Computed values

When the gas-phase protolysis Rh(C2H4)2Cp + N2H4 → Rh(NH2NH)(C2H4)2 + CpH is calculated with ωB97M-V//ωB97X-D3(BJ), the Eckart tunneling factor at the highest transition state (100 °C) is 1.5, the Eckart tunneling factor at the highest transition state (200 °C) is 1.3, the Eckart tunneling factor at the highest transition state (300 °C) is 1.2 and the Eckart tunneling factor at the highest transition state (400 °C) is 1.1.
We ran B2GP-PLYP-D3(BJ)//ωB97X-D3(BJ) on the ReH + O channel of gas-phase Re(O)H dissociation (remark: not checked against measurements; includes a large, rough spin-orbit shift; a ground state's spin is unsure) and found that its bond dissociation energy at 0 K is 6.57 eV.
We ran B3LYP-D4/C-PCM with no outer waters on [NbO(NO3)(OH)2(H2O)2](aq) (distorted octahedral, singlet, ligand bound by 1 O; ligand, in any protonation state: nitrate) and found that its bond length from Nb to the ligand's O is 2.399 Å, its bond length from Nb to oxo is 1.719 Å, its bond length from Nb to hydroxide is 1.921 Å, its shortest bond length from Nb to water is 2.222 Å and its longest bond length from Nb to water is 2.263 Å.
When the reaction Ru(tmm)(CO)3* + O* → Ru(CH2C(CH)CH2)(CO)3* + OH* on Ru(10-11) (tmm: trimethylenemethane) is calculated with optB88-vdW//rev-vdW-DF2 (remark: the same calculation in rev-vdW-DF2 missed its lab check), the activation barrier from the separately adsorbed reactants is 1.43 eV.
We ran hybrid DFT (HSE06) on an N vacancy close to the Si3N4/Al0.25Ga0.75N interface for the two polar orientations of Al0.25Ga0.75N (interface 2, Al0.25Ga0.75N (000-1) (N face)/amorphous Si3N4, d = 3.7 Å into the Si3N4, site bonded to 3 Si atoms) (remark: one site in one model; a metastable level; the glass itself may hold the carrier; includes a wider rearrangement of the stack; the defect moves or rebonds away from this site; not converged with the cell's size; this method missed its lab check; includes rebonding) and found that its mass-weighted displacement ΔQ between the charge states (+3/+2) is 16.2 amu^½ Å.
We ran r2SCAN-D4//ωB97X-D3(BJ) on the gas-phase dissociative ionization e⁻ + MoCp(NO) → Mo(NO) + Cp⁺ + 2 e⁻ (remark: not checked against measurements; a ground state's spin is unsure) and found that its thermochemical threshold energy at 0 K is 11.61 eV.
When an O atom (in MoO2; bonded to Mo; one of 2 alike) of the adsorbed product of the step MoO2Cl* → MoO2* + Cl* (earlier: MoO2Cl2 dissociates at its bond to Cl) on bare Pt(111) (coverage 0.94 per nm²) is calculated with RPBE ΔSCF on r2SCAN+rVV10 geometries (remark: not checked against measurements; the program warned about the relaxation's electronic state; the product may have lower forms), the core-level O 1s binding-energy shift (relative to O bonded to Mo in gaseous MoO2Cl2, after adding the adsorbate-free surface's work function) is -3.59 eV.
We ran r2SCAN+rVV10 on a freestanding Hf0.5Zr0.5O2 membrane with (101) faces and 8 cation layers, derived from the polar oIII polymorph (Pca2_1) (polar along c, Hf and Zr ordered in alternate layers, after adsorption of 1 H2O on each face of the 37 Å² cell) (remark: not checked against measurements; it may have no barrier to the lower form; sensitive to the arrangement of H; only metastable; the k-mesh can miss a band edge) and found that its electron affinity (from the bulk band edge, polarization's positive face) is 1.48 eV and its electron affinity (from the bulk band edge, polarization's negative face) is 3.38 eV.
When a freestanding ZrO2 membrane with (100) faces and 6 cation layers, derived from the polar oIII polymorph (Pca2_1) (polar along c, each face carrying 1 NH in place of 1 O per 26 Å²) is calculated with one-shot HSE06 on r2SCAN+rVV10 orbitals and geometries (remark: this method missed its lab check; sensitive to the arrangement of H; the k-mesh can miss a band edge), the ionisation energy (from the bulk band edge, mean of both faces) is 7.51 eV.
When the Cu monomer on Mo(110) with a quarter of the first-layer atoms replaced by Sn is calculated with r2SCAN+rVV10 (remark: the added element's arrangement is assumed), the distance to the nearest Mo atom (at the easiest hop's saddle) is 2.38 Å, the height above the clean surface's outermost atom (at the easiest hop's saddle) is 1.68 Å, the Bader charge (at the easiest hop's saddle) is -0.12 e and the magnitude of its Hirshfeld spin moment (at the easiest hop's saddle) is 0.00 μB.
We ran DFT (PBEsol) on the band of the rock of CH3 bonded to Si (mixed with the bend of OH bonded to two Al; the highest in wavenumber of 3 such; 3 modes per cell) at the reacting site after the step O-H* + SiMe3Cl → O-SiMe3* + HCl on (0001)-oriented α-Al2O3 with a hydroxylated surface (15.3 bridging OH sites/nm²) (computational cell 1.4 nm² in area) (remark: not checked against measurements; the product may have lower forms) and found that its infrared intensity (per cell, field normal to the surface) is 19 km/mol.
We ran RPBE on a hydrogen interstitial in tetragonal Al3Zr in I4/mmm, no. 139 (D0_23 structure) (remark: not checked against measurements) and found that its formation energy relative to that of H's most stable site (extreme Al-rich limit, where a native defect costs no energy) is 0.08 eV, its formation energy relative to that of H's most stable site (extreme Zr-rich limit, where a native defect costs no energy) is 0.00 eV and its formation energy relative to that of H's most stable site (chemical potentials midway between their two extremes) is 0.00 eV.
We ran HSE06-D3//r2SCAN+rVV10 on acetylacetone (enol) adsorbed on 4H-SiC(0001), with one OH on each top Si atom (coverage 1.02 per nm², intact) (remark: not checked against measurements; an idealized termination) and found that its adsorption energy (negative if bound) is -0.60 eV.
We ran harmonic transition-state theory on RPBE//rev-vdW-DF2 on the reaction Si2H6* → 2 SiH3* on Ni-terminated δ-Ni2Si(100) (axes b < a < c) (remark: an earlier saddle may be higher; it probably has a faster way to split) and found that its log10 of the forward rate constant in s⁻¹ (200 °C) is 4.2, its log10 of the forward rate constant in s⁻¹ (300 °C) is 5.9, its log10 of the forward rate constant in s⁻¹ (400 °C) is 7.1, its log10 of the backward rate constant in s⁻¹ (300 °C, per site at unit coverages) is 0.9 and its log10 of the reaction probability per collision from the gas (300 °C) is 0.0.
When the reaction O-[C4H12NSi]* + MoO2Cl2 → O-MoOCl2(O[C4H12NSi])* at a full inhibitor layer of bis(dimethylamino)dimethylsilane (bound by SiMe2(NMe2)2 + H* → SiC4H12N* + C2H7N; 0.7 per nm²) on methylated amorphous SiO2 with 2.8 Si-CH3/nm² and 1.4 OH/nm² (model of SiOCH) (1.45 nm² of surface per supercell) is calculated with optB88-vdW//r2SCAN+rVV10 (remark: not checked against measurements; one patch of a glass that a learned potential made; the slab may have a lower form), the reaction energy (from the separated reactants to the adsorbed products) is -0.36 eV.
When a 5-layer stack of MoS2 in AbA BcB CbC AcA CbC stacking (sites lettered from the bottom, anions in capitals) is calculated with DFT (LDA) (remark: not checked against measurements), the spacing between the facing atomic planes of layers 1 and 2 (from the bottom) is 2.893 Å, the spacing between the facing atomic planes of layers 2 and 3 (from the bottom) is 2.926 Å, the spacing between the facing atomic planes of layers 3 and 4 (from the bottom) is 2.898 Å and the spacing between the facing atomic planes of layers 4 and 5 (from the bottom) is 2.895 Å.
We ran r2SCAN ΔSCF on r2SCAN+rVV10 geometries on a surface Hf atom (bonded to 6 O, and to Cl of the adsorbate; 1.8 Å below the adsorbate-free surface's top heavy atom; one of 3 alike) beside reacted ZrCl4 (split into Cl3Zr (on Hf and O) and Cl (on Hf)) on surface-hydroxylated m-HfO2(-111) (2.3 OH_t and 2.3 OH_br per nm²) (θ = 0.76 nm⁻²) (remark: its lab check passed, but had no case like this; other products may be lower; less sure for a transition metal in a compound) and found that its core-level Hf 4f7/2 binding-energy shift (relative to the substrate's own line) is 0.09 eV, its initial-state part of the Hf 4f7/2 shift (relative to the substrate's own line) is 0.08 eV and its final-state (screening) part of the Hf 4f7/2 shift (relative to the substrate's own line) is 0.01 eV.
We ran scalar-relativistic Hartree-Fock on an isolated Se⁰–Br⁰ atom pair (pair energy minus the sum of the isolated-atom energies, lowest state found) (remark: not checked against measurements) and found that its interaction energy (2.2 Å apart) is -0.818 eV.
We ran r2SCAN+rVV10 on rescaled rev-vdW-DF2 geometries on W in place of one Ti atom 2.2 Å below the Ti(0001) surface (remark: the same calculation in rev-vdW-DF2 missed its lab check on pure metals; magnetic, but relaxed without spin; reference state: magnetic, but relaxed without spin) and found that its segregation energy (from the like site 4.5 Å deep, negative if this site is favored) is -0.10 eV.
When gaseous Bi(SiH3) (name: (silyl)bismuth) is calculated with CCSD(T)//ωB97X-D3(BJ) (remark: not checked against measurements), the vertical ionization energy is 7.74 eV, the adiabatic ionization energy is 7.57 eV, the vertical electron affinity is 1.49 eV, the adiabatic electron affinity is 1.57 eV and the anion vertical detachment energy is 1.64 eV.
We ran PBE0-D3(BJ)//ωB97X-D3(BJ) on the gas-phase reaction e + PFBr → PBr + F⁺ + 2e (remark: not checked against measurements) and found that its thermochemical threshold energy at 0 K is 22.13 eV.
We ran PBEsol ΔSCF on r2SCAN geometries on a hydrogen interstitial in anatase TiO2 in I41/amd, no. 141 (charge +1, atom: Ti with 6 O at 1.90 to 2.18 Å, 2.6 Å from the defect) (remark: such values missed their lab check, which had only other elements) and found that its core-level Ti 2p binding-energy shift (relative to the perfect crystal) is 0.14 eV.
When a substitutional copper impurity at the gallium site in monoclinic Ga2O3 (charge -1, spin 1/2, on the Ga site with 6 O at a mean 2.00 Å, about C1 symmetry, nucleus: O with 3 Ga at 1.84 to 2.02 Å and 1 Cu at 2.21 Å, 2.21 Å from the atom with the most spin) is calculated with DD-PBE0 on HSE06 geometries (remark: the sign means little, as η is near 1), the quadrupole coupling eQVzz/h of ¹⁷O is 3.32 MHz.
When the Lu-rich antiphase boundary on (1 0 0) with displacement vector 1/2[1 -1 0] in L12 Al3Lu is calculated with LAK + Landauer transport (remark: the same calculation in r2SCAN missed its lab check on pure metals' clean boundaries), the specific resistance is 2.61 fΩ m², the mean electron reflection probability is 59.9 % and the Landauer conductance per area is 0.2295 ×10¹⁵ S/m².